We ran DFT (r2SCAN) on La_W in WO3 (tungstic oxide) [No. 14] (remark: this charge state isn't settled) and found that its shortest La–O bond length, q = +3 is 2.18 Å, its off-center distance of the La dopant, charge state +3 is 0.40 Å, its shortest La–O bond length, q = +1 is 2.29 Å, its off-center distance of the La dopant, charge state +1 is 0.78 Å, its shortest La–O bond length, q = -1 is 2.25 Å and its off-center distance of the La dopant, charge state -1 is 0.52 Å. When La_Ga in monoclinic gallia (on the 4i site with 6 O neighbours at a mean 2.00 Å) is calculated with hybrid DFT (HSE06) (remark: this charge state isn't settled), the shortest La–O bond length, q = +1 is 2.23 Å, the off-center distance of the La dopant, charge state +1 is 0.38 Å, the shortest La–O bond length, q = 0 is 2.23 Å and the off-center distance of the La dopant, charge state 0 is 0.29 Å.